Computed values

ZnPdP (space group F-43m) by HSE06 (remark: without LO-TO splitting) -> ω_max(Γ) 218 1/cm
Fe7Al2 (space group P-3m1) by r2SCAN (remark: without LO-TO splitting) -> ω_max(Γ) 354 1/cm
Ga2SbS4 (space group I4/m), +1.6% biaxial strain in the (001) plane by r2SCAN (remark: without LO-TO splitting) -> ω_max(Γ) 392 1/cm
Mg2SeI2 (space group P-3m1) by rev-vdW-DF2 (remark: without LO-TO splitting) -> ω_max(Γ) 306 1/cm